Computed values

Q: What does mBEEF give for a Ge atom occupying a P lattice site (Ge_P) (site 2 of 2) in lithium titanium pyrophosphate (LiTiP2O7) in P2_1, #4 (1-in-8 replacement) (remark: doubtful: it includes the strain energy of another functional's geometry)?
A: The substitutional energy is 1.92 eV.

Q: What does GGA-PBEsol give for a Se atom occupying a S lattice site (Se_S) (site 1 of 2) in KIrS2 in R3m, #160 (1-in-14 replacement)?
A: The substitutional energy is 0.42 eV.

Task: estimate the r²SCAN result for a Bi atom occupying an As lattice site (Bi_As) (next to 4 Ga) in Ga4BAs5 in I-4, #82 (1-in-15 replacement).
Answer: substitutional energy 1.58 eV

Q: What does PET-OMat-S (machine-learned potential) give for a Cd atom occupying a Li lattice site (Cd_Li) in LiLa2AuO2Se2 in P-4m2, #115 (1-in-4 replacement)?
A: The substitutional energy is 2.02 eV.

Q: What does r²SCAN give for a Ta atom occupying a Ti lattice site (Ta_Ti) in Ti2NbSn in P4/mmm, #123 (1-in-16 replacement)?
A: The substitutional energy is 0.37 eV.

Task: estimate the HSE result for a Pb atom occupying a Ga lattice site (Pb_Ga) in zinc gallate spinel (1-in-8 replacement) (remark: doubtful: it includes the strain energy of another functional's geometry).
Answer: substitutional energy 5.22 eV

Task: estimate the r2SCAN+D3(BJ)-ATM result for an In atom occupying a Mg lattice site (In_Mg) in MgZnS2 in P-4m2, #115 (1-in-8 replacement).
Answer: substitutional energy 3.26 eV

Task: estimate the r²SCAN result for a Bi atom occupying a Te lattice site (Bi_Te) in Au3NbTe4 in P-43m, #215 (1-in-16 replacement) (remark: doubtful).
Answer: substitutional energy 1.17 eV

Task: estimate the PET-OMAD-S (machine-learned potential) result for a Ge atom occupying a Ga lattice site (Ge_Ga) in Hf6RuGa2 in P-62m, #189 (1-in-6 replacement).
Answer: substitutional energy -0.63 eV

Task: estimate the GGA-PBEsol result for O substituting for F (site 3 of 3) in Pd2InF8 in C2/m (1 in 24).
Answer: substitutional energy 2.35 eV

Q: What does GGA-PBEsol give for a Ga atom occupying an Al lattice site (Ga_Al) (next to 9 Al and 3 Zn) in Ag3Zn2Al6 in R-3m, #166 (1-in-24 replacement)?
A: The substitutional energy is 0.05 eV.

Task: estimate the HSE result for an As atom occupying an O lattice site (As_O) in MgCdZn2O4 in I-4, #82 (1-in-16 replacement) (remark: doubtful).
Answer: substitutional energy 5.50 eV

Q: What does rVV10 give for Pb substituting for Ga (site 1 of 8) in Ga8TeSe4S3 in P3m1 (1 in 24)?
A: The substitutional energy is 1.33 eV.

Q: What does MACE-MPA-0 (machine-learned potential) give for a Zn atom occupying a Si lattice site (Zn_Si) (site 1 of 2) in Nb2IrPdSi2 in Pmc2_1, #26 (1-in-8 replacement)?
A: The substitutional energy is 1.74 eV.

Task: estimate the r2SCAN+SOC result for a Cd atom occupying a Ta lattice site (Cd_Ta) in Ta2Co in I4/mcm, #140 (1-in-16 replacement) (remark: doubtful: it includes the strain energy of another functional's geometry).
Answer: substitutional energy 1.63 eV

Q: What does PET-OMat-S (machine-learned potential) give for a Ba atom occupying a La lattice site (Ba_La) (next to 4 La and 12 Pt) in La3YPt8 in Cm, #8 (1-in-9 replacement)?
A: The substitutional energy is 1.11 eV.

Task: estimate the GGA-PBEsol result for a Nb atom occupying an Al lattice site (Nb_Al) (6-fold site) in Pt2Al3 in P-3m1, #164 (1-in-18 replacement).
Answer: substitutional energy 2.48 eV

Q: What does GGA-PBEsol give for a Rh atom occupying a Co lattice site (Rh_Co) (site 2 of 2) in LaYCo4 in Pmmm, #47 (1-in-16 replacement)?
A: The substitutional energy is -0.67 eV.

Q: What does MS-B86bl give for a Pb atom occupying an In lattice site (Pb_In) (next to 4 Ga and 8 In) in In6GaBi in P4/mmm, #123 (1-in-24 replacement) (remark: doubtful: it includes the strain energy of another functional's geometry)?
A: The substitutional energy is 0.17 eV.

Task: estimate the r2SCAN+D3(BJ)-ATM result for an Ag atom occupying a Cd lattice site (Ag_Cd) in CdSnAsSb in Cc, #9 (1-in-8 replacement).
Answer: substitutional energy 1.00 eV

Q: What does HSE06+D3(BJ) give for an I atom occupying a Te lattice site (I_Te) in HfTaSe3Te in P3m1, #156 (1-in-4 replacement) (remark: doubtful: it includes the strain energy of another functional's geometry)?
A: The substitutional energy is -0.73 eV.

Q: What does GGA-PBEsol give for Zr substituting for Hf in Hf2GaAl3 in R-3m (1 in 8)?
A: The substitutional energy is -0.32 eV.

Task: estimate the HSE result for Pd substituting for Cu in Ni2CuAl3 in P4/mmm (1 in 4).
Answer: substitutional energy -1.55 eV

Q: What does HSE06+D3(BJ) give for Pb substituting for Ga in InGaSSe in C2/m (1 in 6) (remark: doubtful: it includes the strain energy of another functional's geometry)?
A: The substitutional energy is 1.08 eV.

Task: estimate the r²SCAN result for a Ta atom occupying a Ge lattice site (Ta_Ge) (6-fold site) in monoclinic CaGe2O5 (1-in-8 replacement).
Answer: substitutional energy -2.61 eV

Q: What does r2SCAN+D3(BJ)-ATM give for a Ge atom occupying a Si lattice site (Ge_Si) in Ti3SiN2 in P6_3/mmc, #194 (1-in-8 replacement)?
A: The substitutional energy is 0.12 eV.

Task: estimate the GGA-PBEsol result for a S atom occupying a Te lattice site (S_Te) (site 1 of 2) in SrSn2Te3 in C2/m, #12 (1-in-15 replacement).
Answer: substitutional energy -0.44 eV

Task: estimate the rMS-RPBEl result for a Hf atom occupying a Zr lattice site (Hf_Zr) in ZrNb3C3 in R3m, #160 (1-in-4 replacement) (remark: doubtful: it includes the strain energy of another functional's geometry).
Answer: substitutional energy -0.08 eV

Task: estimate the r2SCAN+D3(BJ)-ATM result for Tl substituting for Hg in Ag2HgSnS2Te2 in C2 (1 in 4) (remark: doubtful: it includes the strain energy of another functional's geometry).
Answer: substitutional energy 0.26 eV

Task: estimate the r²SCAN result for a Ge atom occupying a Sn lattice site (Ge_Sn) in LaAg2Sn in P6_3/mmc, #194 (1-in-8 replacement).
Answer: substitutional energy 0.56 eV

Task: estimate the r²SCAN result for an Au atom occupying a Cu lattice site (Au_Cu) (6-fold site) in SrPtCu4 in P-6m2, #187 (1-in-24 replacement).
Answer: substitutional energy -0.54 eV

Task: estimate the rMS-RPBEl result for a Mo atom occupying a W lattice site (Mo_W) in Sc2WRh9 in P4/mmm, #123 (1-in-4 replacement) (remark: doubtful: it includes the strain energy of another functional's geometry).
Answer: substitutional energy 0.18 eV